Simulation summary

Within HSE06, Rb2LiPS4 (space group Fddd) is found to have a calculated least direct gap of 3.98 eV. Within r²SCAN, SmNpO4 (space group R-3m) (remark: 4f moments left out) is found to have a largest atomic moment of 1.81 μB and a magnetisation of 0.30 T. Ti4Sn (space group P21/m) was studied in r²SCAN (remark: the magnetic order is undecided), where its largest atomic moment equals 0.94 μB, its magnetisation equals 0.10 T and its size of the spin polarisation at Fermi level equals 19 %. Within HSE06, Pb2Ti3O8 (space group C2/m) is found to have a calculated least direct gap of 3.02 eV and a calculated band gap with spin-orbit coupling of 2.73 eV. Within r²SCAN+rVV10, half-Heusler ZrPdSn is found to have a relative energy of the PbFCl-type form of 154 meV per atom. Within r²SCAN, the (001) surface plane of MnGa2 (space group P-1) is found to have a work function of 4.19 eV. Within r²SCAN, HfTa3Ga2 (space group Fmm2) is found to have a net magnetic moment of 0.00 μB per atom. Al2Ge2O7 (space group C2/c) was studied in r²SCAN, where its shear modulus equals 67 GPa and its Young's modulus equals 171 GPa.